First-principles data

Calculations on the (11-20) facet of Au<sub>2</sub>SbTe (R-3m, No. 166) (4.0-Å-thick slab) with r2SCAN meta-GGA yield a specific surface energy of 0.60 J m-2. With HSE06 hybrid DFT, we obtain for the (10-10) facet of Mg<sub>2</sub>K<sub>2</sub>Si<sub>2</sub>O<sub>7</sub> (P-31m, No. 162) (8.8-Å-thick slab) a specific surface energy of 0.69 J m-2. Calculations on the (0001) facet of CoFe<sub>6</sub> (R-3m, No. 166) (5.7-Å-thick slab) with HISS (remark: doubtful: it includes the strain energy of another functional's geometry) yield a specific surface energy of 2.23 J m-2. Calculations on the (001) facet of Ir<sub>2</sub>ZrSi (Cmcm, No. 63) (3.4-Å-thick slab) with vdW-DF (remark: doubtful: it includes the strain energy of another functional's geometry) yield a specific surface energy of 2.99 J m-2. With DFT (PBEsol), we obtain for the (110) facet of AlCo<sub>2</sub>Zr (Fm-3m, No. 225) (6.4-Å-thick slab) a specific surface energy of 2.12 J m-2. With PET-OMat-S (machine-learned potential), we obtain for a (100)-oriented surface of SrRuFeGe2 (No. 119) (film 4.1 angstroms in thickness) a specific surface energy of 1.15 J m-2. Calculations on the (100) facet of double perovskite OsCuSr<sub>2</sub>O<sub>6</sub> (5.3-Å-thick slab) with DFT-LDA (remark: doubtful: it includes the strain energy of another functional's geometry) yield a specific surface energy of 1.05 J m-2. With r2SCAN meta-GGA, we obtain for the (110) surface of Nb2Rh2InSb (I-42d) (8.7 Å film) a specific surface energy of 1.98 J m-2.